{"compound": "polar Pca2₁ phase of HfO2 with 6.25 cat.% Sr and compensating vacancies on 3.12% of O sites", "system": "single-domain (111) epitaxial film at 0% in-plane biaxial strain, single Hf30Sr2O62 SQS, 1 ∥ long axis, 3 ∥ polarization defined relative to the fluorite phase", "method": "r2SCAN", "remark": "not checked against measurements", "piezoelectric charge constant d33,f of a clamped film, perpendicular to the film plane [pm/V]": -3.72}
{"compound": "wurtzite-type AlN with yttrium substituted on 33.3% of the cation sites", "system": "(0001) growth plane, -3% biaxial strain, one quasi-random Al32Y16N48 simulation cell, free of domain walls", "method": "r2SCAN+rVV10", "remark": "this method missed its lab check", "piezoelectric charge constant d33,f of a clamped film, perpendicular to the film plane [pm/V]": 4.78}
{"compound": "polar Pca2₁ phase of ZrO2 with 3.12 cat.% Ca and compensating vacancies on 1.56% of O sites", "system": "single-domain (001) epitaxial film at -2% in-plane biaxial strain, single Zr31CaO63 SQS, 1 ∥ long axis, 3 ∥ polarization defined relative to the fluorite phase", "method": "r2SCAN+rVV10", "remark": "not checked against measurements; functionals disagree widely", "piezoelectric charge constant d33,f of a clamped film, perpendicular to the film plane [pm/V]": -2.21}
{"compound": "wurtzite-type GaN with gadolinium substituted on 8.33% of the cation sites", "system": "(0001) growth plane, +1% biaxial strain, one quasi-random Ga44Gd4N48 simulation cell, free of domain walls", "method": "r2SCAN+rVV10", "remark": "this method missed its lab check", "piezoelectric charge constant d33,f of a clamped film, perpendicular to the film plane [pm/V]": 3.74}